Simulation summary

2H-AlN, antisite Al on the N sublattice (Al$_\text{N}$), charge -1, spin 1/2, about Cs symmetry, nucleus: Al with 4 Al at 2.25 to 2.27 Å, part of the defect and with the most spin by HSE06 (remark: the isotropic part lacks core polarization) -> a$_{iso}$(²⁷Al) 7.96 MHz, ²⁷Al anisotropic hyperfine constant b (A∥ = a + 2b) 60.5 MHz
sapphire (Al$_{2}$O$_{3}$), P at the O position (P$_\text{O}$), charge 0, spin 1/2, about C2 symmetry, nucleus: Al with 5 O at 1.78 to 2.12 Å and 1 P at 2.12 Å, 2.12 Å from the atom with the most spin, mean of 2 alike by r2SCAN on HSE06 geometries (remark: the isotropic part lacks core polarization) -> a$_{iso}$(²⁷Al) -24.5 MHz, ²⁷Al anisotropic hyperfine constant b (A∥ = a + 2b) 0.96 MHz